Calculated properties

* Sc2Pt3Si2 (Pbam): DFT-PBEsol energy of formation -1.23 eV/atom
* W3Ge2Si4 (C2/m): SCAN (remark: doubtful: it includes the strain energy of another functional's geometry) energy of formation -0.14 eV/atom
* ordered Ga0.75Al0.25As (010) surface (Cm, monoclinic), 6.1 Å thick: PBE+D3(BJ) ionization energy 5.37 eV
* bismuth disulfide (BiS2) (C2/m, monoclinic), (001) surface plane, 13.2 Å thick: DFT-PBEsol mean distance to the nearest neighbour 2.431 Å, distance between the film's outermost nuclei 11.90 Å, shortest distance between two atoms 2.069 Å
* HfNbCN (R3m): r²SCAN+rVV10 (remark: doubtful: it includes the strain energy of another functional's geometry) energy of formation -1.36 eV/atom
* rhenium boride Re7B3 (P63mc, hexagonal): DFT-PBE density of states within about 0.4 eV of the Fermi level 0.510 states/eV per atom
* tungsten ditelluride (WTe2) (Pmn21, orthorhombic), sheet, 2-layer-thick film: PBE+D3(BJ) mean distance to the nearest neighbour 2.747 Å, height between the outermost atoms 11.07 Å, mean spacing of the layers 6.882 Å
* ordered Cd0.5Hg0.5S0.5Se0.5 (11-20) surface (R3m, rhombohedral), 4.2 Å thick: DFT (LDA) computed band gap 1.46 eV